Calculated properties

TaTe4I in P-1
functional: r²SCAN+rVV10
conduction-band effective mass at 4° from the a axis: 0.41 m0
electron mass 24° off the [011] direction: 1.7 m0
electron mass 7° off the [01−1] direction: 2.2 m0

cesium potassium silver arsenide (Cs2KAg3As2) in R-3m
functional: r²SCAN+rVV10
conduction-band effective mass parallel to the ab plane: 0.33 m0
electron effective mass along c: 1.9 m0